DFT results

Formula & Symmetry & Theory & Remark & Electron band mass [mₑ] \\
\hline
AgMgInS$_3$ & Cm, no. 8 & HISS+SOC & - & 0.23 \\
B$_6$P$_2$AsSb$_3$ & P3m1, no. 156 & r2SCAN+rVV10 & doubtful: the gap is so narrow that the bands may be inverted & 0.39 \\
InGaS$_2$ & Cm, no. 8 & r2SCAN+rVV10 & - & 0.30 \\
Rb$_3$PTe$_4$ & I$\bar{4}$3m, no. 217 & HLE17 & - & 0.87 \\
Na$_2$SnGeI$_6$ & R3, no. 146 & HSE06 hybrid DFT & doubtful & 0.52 \\
NaLi3Cl3Br & Pm-3m & LDA (VWN) & - & 0.40 \\
Ba3CaTe4 & Cmmm & mBEEF & doubtful & 0.42 \\
HfGeO4 & Cmmm & r2SCAN meta-GGA & - & 0.37 \\